Q: What does r2SCAN+rVV10 give for RuPdP4 (#4)?
A: The static relative permittivity is 31.5.

Task: estimate the r²SCAN result for ZrNiPt2 (#123).
Answer: resistivity ρ at 300 K 13.0 micro-ohm cm

Task: estimate the r²SCAN result for forsterite (Mg2SiO4) (Pnma) (element: Si, hole: whole).
Answer: first peak position above the first inflection point 0.5 eV

Task: estimate the HSE result for CdGeN2 (I-42d).
Answer: theoretical smallest direct gap 2.05 eV, density 6.81 g/cm^3 and energy relative to the most stable decomposition products 72 meV per atom

Q: What does a calculation of effective masses (r2SCAN on HSE06's structure, without spin-orbit coupling) give for PbLuCuSe3 (#63)?
A: The mean hole effective mass mh* is 0.89 m_0, the m*_DOS,e is 2.03 m_0, the minimum directional electron effective mass is 0.42 m_0, the maximum directional electron effective mass is 0.73 m_0, the splitting between the lowest and next conduction bands at the conduction band minimum is 0.85 eV and the density of states effective mass of holes mdh is 1.28 m_0.

Q: What does r²SCAN give for CaPdCd (#189)?
A: The formation energy is -0.62 eV per atom.

Task: estimate the r²SCAN result for Pa3Ir3Sb4 (I-43d).
Answer: theoretical band gap 0.46 eV

Task: estimate the r²SCAN result for Cu2SiSe3 (#9).
Answer: mh* along the heaviest direction 2.66 m_0, energy separation to the next band at the valence band maximum 0.11 eV, minimum interband spacing to the next-higher band over near-edge electron states 0.75 eV, closest approach in energy of the top valence band to the next lower band around the VBM 0.07 eV and average effective mass of the heavier carrier 0.63 m_0

Q: What does r2SCAN+rVV10 give for ScAl3C3 (P63/mmc)?
A: The density is 3.33 g/cm^3, the energy relative to the most stable decomposition products is -84 meV per atom and the cohesive energy per atom is 6.02 eV per atom.

Q: What does r2SCAN+U give for RbBaCoF6 (#216)?
A: The density is 4.88 g/cm^3 and the energy relative to the most stable decomposition products is -6 meV per atom.

Task: estimate the r²SCAN result for LuRh2As2 (#139).
Answer: max. atomic moment 0.35 μB, saturation magnetization 0.00 T, spin polarization ratio at the Fermi energy (absolute value) 0.0 % and E(lowest non-FM order) − E(FM) -5 meV per magnetic atom

Q: What does r²SCAN give for the (11-20) surface of PrPd2Al3 (P6/mmm)?
A: The WF is 3.93 eV.